DFT results

Compound  Symmetry  Case  Method  Workfunction [eV]  experimental value
Ga2 Ge1 Ni2(01-12) surface  P-3m1  no spin  r2SCAN  4.8  -
Cu2 Mg1 Y2(310) surface  P4/mbm  -  r2SCAN  3.6  -
zirconium mononitride (ZrN)  P6_3/mmc  (10-12) face  LDA  3.9  ZrN (Fm-3m): work function 3.9 eV
PtSbAs  Pbca  (001) surface  r2SCAN+rVV10  4.9  -
ZrGe  Cmcm  (101) surface  r2SCAN+rVV10  4.2  -
Zr2InN  P63/mmc  (10-10) surface  r2SCAN  3.7  -
LaCo3Pt2  P6/mmm  (21-30) surface  r2SCAN  3.4  -
Li5 Na1 Ni6 Sn6(101) surface  P2_1/m  no spin  r2SCAN  3.3  -
Fe5 Ge1 Si2(011) surface  Cmcm  -  r2SCAN  4.5  -
Bi2 Pd1(100) surface  Pa-3  -  r2SCAN+rVV10  3.9  -
Al1 Rh2 Tl1(001) surface  P4/mmm  -  r2SCAN  3.9  -
O6 Sc4 Y1(013) surface  Cmcm  -  r2SCAN  3.2  -
Al1 Au6 Ta2(100) surface  Fmmm  -  r2SCAN  5.0  -
Fe7 Ga1(114) surface  I4/mmm  -  r2SCAN  4.8  -
Ba1 In4 Ir1(101) surface  Pmma  -  r2SCAN  3.3  -
B2 Mn1 Rh1(210) surface  P2_1/c  -  r2SCAN  4.9  -